When GeBiSbSe₄ (space group Pm, No. 6) (Pm ordering, 56% unlike pairs) is calculated with rev-vdW-DF2, the energy relative to the Pm order with 67% unlike pairs is -1.049 meV/atom.